Crystal	Symmetry	Case	Theory	Remark	Result
Cs2Pb2ClBr5	Fmm2	-2.4% biaxial strain in the (010) plane	rev-vdW-DF2	-	directionally averaged hole effective mass (harmonic mean) 0.242 m_0
Cd5S3Te2	I-4m2	-	PBE	-	a-axis lattice constant 4.409 Å; unit-cell parameter c 30.69 Å; mass per unit volume 5.084 g/cm^3; mean nearest-neighbor separation 2.667 Å
BrMnN	P6̄m2, #187	under 1 GPa pressure	rVV10	not the ground state	calculated E_gap 0.0 eV
GeSi₇W₄	Pm, #6	+0.8% biaxial strain parallel to (001)	PBE	-	near-Fermi-level density of states (DOS, window half-width ≈ 0.4 eV) 0.160 states/eV per atom; energy difference ΔE with respect to the unstrained lattice 2.764 meV per atom; average in-plane normal stress (+ tensile, − compressive) 4.043 GPa
Cd₃S₄Zn	P4̄3m, #215	under +1.5% shear between [001] and [110]	PBEsol	doubtful	mean electronic dielectric constant ε_∞ 6.365
NbSe₂	-	2D sheet	PBE	-	minimum optical phonon frequency ω_min at the Γ point (imaginary modes negative) 122.7 cm-1
IrPtSi₂	P2₁/m, #11	-3.6% biaxial strain parallel to (001)	PET-OMat-S (machine-learned potential)	-	volume per atom 14 Å³ per atom
CoCu₃	Cmmm, #65	+3% biaxial strain parallel to (001)	PBE	doubtful: the average over energy may be far from the value at the Fermi level itself, and can even change the other way	near-Fermi-level density of states (DOS, window half-width ≈ 0.2 eV) 0.695 states/eV per atom; spin polarization near E_F -50.45 %